Simulation summary

FeAcO₃ (Pm3̄m); r2SCAN+U; first-neighbor distance r(Fe–O): 1.99 Å; first-neighbor distance r(Ac–O): 2.81 Å
InMg₇ (I4/mmm); r2SCAN; first-neighbor distance r(Mg–In): 3.15 Å; Mg–Mg nearest-neighbor distance: 3.15 Å